amorphous phase of InGaZnO$_4$ (270 K/ps quench), Zn atom (with a share of the trapped electrons; neighbours O at 2.06, 2.10 and 2.24 Å; nearest metal Zn at 2.57 Å; 1.67 Å from the defect) at an O vacancy (charge 0; the missing O was bonded to 1 In and 2 Zn; nearest metals Zn at 1.7 Å, Zn at 1.7 Å, In at 2.5 Å, Ga at 3.6 Å and Zn at 3.6 Å)
functional: r2SCAN
remark: such values missed their lab check; a learned potential made the glass
quadrupole coupling C_Q of ⁶⁷Zn: 19.0 MHz
field-gradient asymmetry η: 0.75